Within HSE06, a 2D form of BiSbSe3 (parallel-stacked bilayer with Se directly above non-interfacial Se) (remark: doubtful: it includes the strain energy of another functional's geometry) is found to have an interlayer binding energy of the bilayer of -0.065 J/m².
PbHgSTe (P3m1, #156) was studied in r2SCAN, where its calculated bandgap equals 0.3 eV.
Within PBE+D3(BJ), ordered In0.75Ga0.25Te0.25Se0.25S0.5 (P3m1, #156) (periodic 3/3 multilayer) is found to have a volume of 28 A^3/atom.
Within r2SCAN+D3(BJ)-ATM, a 2D form of Y2Te2Se (two monolayers in the same orientation, tellurium above yttrium) is found to have an interlayer binding energy of the bilayer of 0.209 J/m².
A 2D form of HfSeTe (two monolayers in the same orientation, tellurium above hafnium) was studied in vdW-DF2 (remark: doubtful), where its ionisation energy equals 5.3 eV.
Within Stillinger-Weber (force field), ordered Hg0.5Zn0.5S (P3m1, #156) is found to have a volume of 22 A^3/atom.
ordered Zr0.5Ti0.5Ge (Pmma, #51) was studied in PBE, where its volume equals 18 A^3/atom.
Within PBE+D3, ordered Na2Si0.5Ge0.5O3 (Cm, #8) (periodic 2/2 multilayer) is found to have a heat of formation of -2.2 eV per atom.